Simulation summary

With r2SCAN+rVV10, we obtain for the KTaO3(100)/GaAs(100) interface, lattice match 2 an interface separation energy of 0.775 J m⁻², a shortest interatomic distance across the interface of 1.92 Å and an interface dipole of -2.96 eV. With r2SCAN+rVV10, we obtain for Pm-3n Mo3Ge(100) on Pca21 ZrO2(110), fit 3 a shortest interatomic distance across the interface of 1.97 Å and an interface dipole of 1.36 eV. Calculations on the Pt6Si5(001)/BeS(111)B interface with r2SCAN+rVV10 yield a shortest interatomic distance across the interface of 2.20 Å and an interface dipole of 0.692 eV. With r2SCAN+rVV10 with HSE06 band edges, we obtain for CdZnTe2(100) [zincblende (110)] grown on SiC(110) (F-43m) a VBO (CdZnTe2 relative to SiC) of 0.958 eV and a CBO (CdZnTe2 relative to SiC) of 0.264 eV. Calculations on P6/mmm YCo5(0001) on Cmcm HfSi2(010) with r2SCAN+rVV10 yield an interface separation energy of 4.68 J m⁻², a shortest interatomic distance across the interface of 2.21 Å and a contact potential difference Φ(YCo5) − Φ(HfSi2) of -1.03 eV. Calculations on the CaF2(111)/NaYS2(0001) interface with r2SCAN+rVV10 yield an interface separation energy of 0.534 J m⁻², a shortest interatomic distance across the interface of 2.46 Å and an interface dipole of 1.07 eV. With DFT (r2SCAN), we obtain for orthorhombic Ti2NbB4 [#71] a density of 5.54 g/cm³, a formation energy with respect to competing phases of 36 meV/atom, a cohesive energy Ec of 6.74 eV/atom and an electronic DOS g(EF) of 0.29 per eV per atom. With r2SCAN+rVV10 with HSE06 band edges, we obtain for F-43m LuNiSb(110) on I-42d CuGaSe2(110) a VBO (LuNiSb relative to CuGaSe2) of 0.610 eV and a CBO (LuNiSb relative to CuGaSe2) of -0.410 eV. With r2SCAN+rVV10, we obtain for the CrBr3(0001)/NiBr2(0001) interface an interface separation energy of 0.238 J m⁻², a shortest interatomic distance across the interface of 3.78 Å and an interface dipole of 0.0124 eV. With r2SCAN+rVV10, we obtain for a Cu(001)/Ta-terminated Ta2N(0001) (ε-Fe2N type) stack a work of interfacial separation per unit area of 4.41 J m⁻², an interfacial work of adhesion (bounded above by 2γ of the metal) of 4.04 J m⁻², a contact angle θ of 0 ° and an interfacial separation of 1.99 Å. With r2SCAN+rVV10 with HSE06 band edges, we obtain for BaZrO3(100) grown on Rb2HgO2(001) a VBO (BaZrO3 relative to Rb2HgO2) of 1.08 eV and a CBO (BaZrO3 relative to Rb2HgO2) of 2.36 eV. Calculations on SrTe(100) grown on Ca3VN3(100) with r2SCAN+rVV10 with HSE06 band edges yield a VBO (SrTe relative to Ca3VN3) of -0.590 eV and a CBO (SrTe relative to Ca3VN3) of -0.299 eV. Calculations on ScNiSb(100) with a TiN(100) overlayer with r2SCAN+rVV10 with HSE06 band edges (remark: this method failed a lab check: a barrier's change between two metals on one substrate) yield a Schottky barrier Φn of 0.138 eV and a Schottky barrier Φp of 0.222 eV. Calculations on Sr3Ti2O7(001) with a CoSi(100) overlayer with r2SCAN+rVV10 with HSE06 band edges (remark: this method failed a lab check: a barrier's change between two metals on one substrate) yield a Schottky barrier Φn of 0.628 eV and a Schottky barrier Φp of 2.82 eV. With r2SCAN+rVV10 with HSE06 band edges, we obtain for a Pt(111)/Sr2TiO4(001) (K2NiF4 type) stack a Schottky barrier Φn of 1.66 eV. Calculations on BiOCl(001) grown on TiO2(112) (I4_1/amd) with r2SCAN+rVV10 with HSE06 band edges yield a VBO (BiOCl relative to TiO2) of 0.255 eV and a CBO (BiOCl relative to TiO2) of 0.0253 eV. With DFT (r2SCAN), we obtain for Ru on InGaAs2(110) an interfacial energy per unit area (γ_int) of 1.05 J m⁻². Calculations on Pm-3m YAg(100) on Pnnm FeP2(010), fit 4 with r2SCAN+rVV10 (remark: this method failed a lab check: work of separation) yield an interface separation energy of 2.74 J m⁻². Calculations on the YH2(111)/SnO(001) interface with r2SCAN+rVV10 yield a shortest interatomic distance across the interface of 2.83 Å and an interface dipole of -1.02 eV. With HSE06+SOC, we obtain for the GaN–In0.125Ga0.875N heterointerface, coherently strained to (0001)-oriented Al0.1875Ga0.8125N (remark: this method failed a lab check: barrier for holes) a VBO (GaN relative to In0.125Ga0.875N) of -0.164 eV. Calculations on the ZnCl2(110)/4H SiC(10-10) interface with r2SCAN+rVV10 yield an interface separation energy of 1.23 J m⁻², a shortest interatomic distance across the interface of 1.84 Å and an interface dipole of 0.684 eV. With r2SCAN+rVV10 with HSE06 band edges, we obtain for InGaP2(100) [zincblende (110)] with an Ag2F(10-10) overlayer (remark: this method failed a lab check: a barrier's change between two metals on one substrate) a Schottky barrier Φn of 1.21 eV and a Schottky barrier Φp of 0.568 eV. Calculations on Fd-3m MgCu2(111) on Fm-3m Au(111) with r2SCAN+rVV10 yield an interface separation energy of 3.04 J m⁻², a shortest interatomic distance across the interface of 2.64 Å and a contact potential difference Φ(MgCu2) − Φ(Au) of -0.792 eV. With r2SCAN+rVV10, we obtain for the InGaZnO4(11-20)/Sb2Te3(0001) interface an interface separation energy of 0.431 J m⁻², a shortest interatomic distance across the interface of 3.03 Å and an interface dipole of 0.565 eV.